monoclinic CuSi₂P₃ (No. 9) | HISS | theoretical band gap by HISS: 1.26 eV | theoretical excess of the least direct gap over the band gap by HISS: 0.00 eV
orthorhombic BeGa₂O₄ (No. 62) | HISS | theoretical band gap by HISS: 6.52 eV | theoretical excess of the least direct gap over the band gap by HISS: 0.00 eV